Calculated properties

1. Ru2Ca3O7 [Cmc21, orthorhombic]: r²SCAN mass of O2 liberated in step 1 per unit mass of starting material 14.7 %
2. LaC2IO6 [C2/c, monoclinic], (11-1) slab: r2SCAN+rVV10 surface energy 0.67 J m⁻²
3. Bi2GeO5 [Cmc21, orthorhombic]: a fit to the RPA's screening (on r2SCAN's bands) screening wavenumber 1.33 Å⁻¹
4. AuCu II: r²SCAN magnetization M 0.00 μB/atom
5. Al2Ag2Te3Se [C2, monoclinic]: HSE06 with spin-orbit coupling where it matters, at 300 K valence-band DOS effective mass m_d* from HSE06 0.50 m_0
6. YCe6O12 [R-3, rhombohedral]: r²SCAN atomic volume 15.3 Å3/atom
7. CaPdCd [Pnma]: r²SCAN magnetization M 0.00 μB/atom
8. Ta3YN6 [Pmc21, orthorhombic], (130) slab: r²SCAN surface energy 1.15 J m⁻²
9. Sc2SiAs [Cmcm, orthorhombic], (111) slab: r²SCAN surface energy 0.95 J m⁻²
10. Rh3V [Pm-3m, cubic], (111) slab: r²SCAN surface energy 2.47 J m⁻²
11. ZnSr4Si3 [Amm2, orthorhombic]: r²SCAN formation energy from the elements -0.47 eV/atom
12. TcZn16Si15O48 [P1, triclinic]: r²SCAN (remark: the magnetic order is undecided) maximum on-site magnetic moment 1.42 μB, magnetic polarization J 0.04 T, lowest energy among non-FM spin configurations, referenced to FM 0.0 meV per magnetic atom
13. SnCdTl2Te4 [I-42m, tetragonal]: HSE06 with spin-orbit coupling where it matters, at 300 K valence-band DOS effective mass m_d* from HSE06 0.61 m_0
14. La2ScGaO6 [P21/c], neutral O vacancy: r²SCAN total magnetic moment change ΔM upon vacancy formation 0.00 μB
15. Pb3CaTe4 [Cmmm, orthorhombic]: r2SCAN+rVV10 density 7.20 g/cm^3, energy above the convex hull of competing phases 14 meV/atom, cohesive energy 3.53 eV/atom
16. Al2Pd13 [P-1, triclinic], (113) slab: r²SCAN surface energy 1.51 J m⁻²